Simulation summary

According to HSE06-D3(BJ)//r²SCAN+rVV10, fluorinated m-ZrO2(-111) with 18.0 F/nm² (1.33 nm² cell of a rebuilt version of the surface) (remark: the surface has many rebuilt forms, and lower ones may exist; the surface is metastable, as it has a lower form) has a highest occupied level of the slab (relative to vacuum) of -10.63 eV and a lowest unoccupied level of the slab (relative to vacuum) of -4.86 eV.
According to r²SCAN+rVV10, the reaction N-H* + AlMe2(OiPr) → N-AlMe2* + iPrOH (first ligand exchange) on β-Si3N4(0001) with 6.0 NH2 and 6.0 NH per nm² (1.50 nm² cell) has a highest occupied level of the slab (before the step, relative to vacuum) of -4.24 eV, a lowest unoccupied level of the slab (before the step, relative to vacuum) of -0.54 eV and a change in the cell's outward dipole (at the transition state, from the surface before the step) of -0.21 e Å.
According to r²SCAN+rVV10, the etch step (*O)SiF3 + H2O(g) → *OH + SiF3(OH)(g) (H2O breaking the last Si-O back bond; once the site has reacted with 1 HF) on a-SiO2 surface at a coverage of 4.1 F nm⁻² (initial d(Si-F) = 1.56, 1.57, 1.57 Å and d(Si-O) = 1.61 Å at the reacting Si, 1.61 Å bond broken, cell area 1.45 nm²) (remark: one edge is a state of the slab's back; one patch of a glass that a learned potential made; one site of one small amorphous model; the surface is metastable, as it has a lower form) has a highest occupied level of the slab (before the step, relative to vacuum) of -8.87 eV, a lowest unoccupied level of the slab (before the step, relative to vacuum) of -2.41 eV and a highest occupied level of the slab (after the step, with any gaseous product gone, relative to vacuum) of -8.37 eV.
According to r²SCAN+rVV10, initially bare HfO2(-111) (monoclinic phase), 6.9 O/nm² exchanged, 2 F in for every O out (1.31 nm² supercell) has a highest occupied level of the slab (relative to vacuum) of -9.44 eV and a lowest unoccupied level of the slab (relative to vacuum) of -4.94 eV.
According to r²SCAN+rVV10, a full inhibitor layer of acetic acid (bound by AcOH + OH* → C2H3O2* + H2O) on amorphous TiO2 with 4.1 OH per nm² (1.46 nm² cell, 4.1 molecules per nm²) (remark: one patch of a glass that a learned potential made) has a highest occupied level of the slab (relative to vacuum) of -6.67 eV and a lowest unoccupied level of the slab (relative to vacuum) of -3.80 eV.
At the r²SCAN+rVV10 level, initially bare ZrO2(-111) (monoclinic phase), 1.5 O/nm² exchanged, 2 Br in for every O out (1.33 nm² supercell) shows a highest occupied level of the slab (relative to vacuum) of -6.99 eV and a lowest unoccupied level of the slab (relative to vacuum) of -3.53 eV.
According to r²SCAN+rVV10, the etch step (*Ge)3GeH + CF2(g) → (*Ge)2GeH-CF2-*Ge (CF2 inserting into the Ge-Ge back bond) on H/Ge(111) at a coverage of one H on every top-layer Ge atom (cell area 1.25 nm²) (remark: its k-points omit Γ, so the gap may be too wide) has a highest occupied level of the slab (before the step, relative to vacuum) of -4.69 eV and a lowest unoccupied level of the slab (before the step, relative to vacuum) of -3.21 eV.
According to r²SCAN+rVV10, the etch step (*NH)2(*O)Si(OH) + HF(g) + HF(g) → (*NH)2(*O)SiF + HF(g) + H2O(g) (HF replacing OH, with a second HF as the proton's relay) on NH2/OH/NH-terminated a-Si2N2O (1.7, 3.4 and 3.4 groups/nm², respectively) (Si site, starting coordination 2 O (1.62, 1.66 Å) + 2 N (1.70, 1.73 Å), rupture of the 1.62 Å bond, lateral cell area 1.18 nm²) (remark: its edge-sharing tetrahedra may be unusually reactive; one patch of a glass that a learned potential made; one site of one small amorphous model; the surface is metastable, as it has a lower form) has a highest occupied level of the slab (after the step, with any gaseous product gone, relative to vacuum) of -5.53 eV, a lowest unoccupied level of the slab (after the step, with any gaseous product gone, relative to vacuum) of -1.09 eV and a change in the cell's outward dipole (after the step, with any gaseous product gone, from the surface before the step) of 0.04 e Å.
At the r²SCAN+rVV10 level, the etch step (*Ge)2(*GeCl)SiCl + HCl(g) → (*Ge)(*GeCl)SiCl2 + *GeH (HCl breaking the Si-Ge back bond) on Si0.5Ge0.5(100)-(2×1), with one Cl on each dimer atom (at the Si that starts bonded to Cl at 2.04, Ge at 2.38, Ge at 2.39 and Ge at 2.46 Å, whose 2.38 Å bond breaks, 1.22 nm² cell) (remark: its k-points omit Γ, so the gap may be too wide; one random arrangement of the alloy) shows a highest occupied level of the slab (before the step, relative to vacuum) of -6.31 eV and a lowest unoccupied level of the slab (before the step, relative to vacuum) of -4.82 eV.
According to r²SCAN+rVV10, a full inhibitor layer of CF3C2H4SH (bound by CF3C2H4SH + OH* → C3H4SF3* + H2O) on amorphous Al2O3 with 7.2 OH per nm² (1.11 nm² cell, 2.7 molecules per nm²) (remark: one patch of a glass that a learned potential made; the full layer is unfavourable at 200 °C and 100 Pa; the slab has a lower form) has a highest occupied level of the slab (relative to vacuum) of -6.43 eV and a lowest unoccupied level of the slab (relative to vacuum) of -3.14 eV.
At the r²SCAN+rVV10 level, a neutral Ge atom on Si's site in H-terminated 4H-SiC(11-20) (cell area 1.07 nm²) (remark: its k-points omit Γ, so the gap may be too wide) shows a highest occupied level of the slab (with Ge in the fifth atomic layer, relative to vacuum) of -5.44 eV and a lowest unoccupied level of the slab (with Ge in the fifth atomic layer, relative to vacuum) of -1.91 eV.
At the r²SCAN+rVV10 level, the etch step (*Si)SiCl3 → *SiCl + SiCl2(g) (SiCl2 leaving; once the site has reacted with 2 HCl) on H/Si(110) at a coverage of one H on every top-layer Si atom (cell area 1.25 nm²) (remark: its k-points omit Γ, so the gap may be too wide; may include the relief of strain in an etched pit) shows a highest occupied level of the slab (after the step, with any gaseous product gone, relative to vacuum) of -5.41 eV and a lowest unoccupied level of the slab (after the step, with any gaseous product gone, relative to vacuum) of -3.29 eV.
According to HSE06//r²SCAN+rVV10, diamond (100) surface, initially bare with (2×1) symmetric dimers, with 11.9 × 10¹⁴ F atoms/cm² adsorbed (1.01 nm² supercell) (remark: r2SCAN+rVV10 missed its lab check on level shifts; r2SCAN+rVV10's magnetism here may be an artefact) has a highest occupied level of the slab (relative to vacuum) of -8.30 eV and a lowest unoccupied level of the slab (relative to vacuum) of -4.67 eV.
At the r²SCAN+rVV10 level, fluorinated In2O3(111) in the bixbyite structure, with 3.4 bridging F nm⁻², after replacing 1.7 O nm⁻² by 2 F each (1.78 nm² supercell) shows a highest occupied level of the slab (relative to vacuum) of -7.48 eV and a lowest unoccupied level of the slab (relative to vacuum) of -5.64 eV.
According to r²SCAN+rVV10, monolayer MoS2, after replacing 2.9 S per nm² by O (1.40 nm² cell) has a highest occupied level of the slab (relative to vacuum) of -6.09 eV and a lowest unoccupied level of the slab (relative to vacuum) of -4.83 eV.
According to r²SCAN+rVV10, the etch step *OH + *OH → *O + H2O(g) (H2O forming from OH and a neighbouring OH; once the site has reacted with 2 HF) on bare (100) surface of MgO (cell area 1.41 nm²) (remark: the initial surface may have a lower form) has a highest occupied level of the slab (before the step, relative to vacuum) of -6.49 eV and a lowest unoccupied level of the slab (before the step, relative to vacuum) of -2.31 eV.
At the HSE06-D3(BJ)//r²SCAN+rVV10 level, fluorinated bixbyite Y2O3(111), with 3.1 F per nm² (1.94 nm² cell) shows a highest occupied level of the slab (relative to vacuum) of -6.75 eV and a lowest unoccupied level of the slab (relative to vacuum) of -1.59 eV.
According to r²SCAN+rVV10, amorphous GaF3 (1.39 nm² cell) (remark: one site of one small amorphous model) has a highest occupied level of the slab (relative to vacuum) of -9.67 eV and a lowest unoccupied level of the slab (relative to vacuum) of -5.37 eV.
At the r²SCAN+rVV10 level, an inhibitor layer of (dimethylamino)trimethylsilane (bound by SiMe3(NMe2) + H* → SiC3H9* + C2H7N) on amorphous Ta2O5 with 4.7×10¹⁴ OH/cm² (1.27 nm² supercell, coverage of 0.8 molecules/nm²) (remark: one patch of a glass that a learned potential made; the slab has a lower form) shows a highest occupied level of the slab (relative to vacuum) of -6.54 eV and a lowest unoccupied level of the slab (relative to vacuum) of -2.77 eV.
At the r²SCAN+rVV10 level, the reaction N-AlMe2* + NH2 → N-AlMe(CH2)* + NH3 (hydrogen abstraction by a radical; following N-H* + AlMe3 → N-AlMe2* + CH4; the grafted Al is bonded to one N and one NH2 of the surface) on AlN(10-10) with every surface Al capped by one NH2 and every surface N by one H (cell area 0.93 nm²) shows a highest occupied level of the slab (after the step, with any gaseous product gone, relative to vacuum) of -5.34 eV, a lowest unoccupied level of the slab (after the step, with any gaseous product gone, relative to vacuum) of -2.52 eV and a change in the cell's outward dipole (after the step, with any gaseous product gone, from the surface before the step) of 0.02 e Å.
At the HSE06-D3(BJ)//r²SCAN+rVV10 level, GaN(0001), with three Cl for every four top Ga atoms (1.05 nm² supercell) (remark: the polar slab has an unscreened field) shows a highest occupied level of the slab (relative to vacuum) of -8.50 eV and a lowest unoccupied level of the slab (relative to vacuum) of -4.75 eV.